Calculated properties

ScSi [Cmcm], (021) face, outer planes as cut: Si/Si/Sc/Sc at depths of 0.0/0.5/1.6/1.8 Å, axes: 4.0 × 9.9 × 3.7 Å
functional: r²SCAN+rVV10//rev-vdW-DF2
remark: not checked against measurements
workfunction: 5.04 eV

TiSi2 [Fddd], (100) surface, axes: 4.8 × 8.3 × 8.5 Å
functional: rev-vdW-DF2
remark: not checked against measurements
workfunction: 4.12 eV
measured: TiSi2 (Fddd): work function 3.95 eV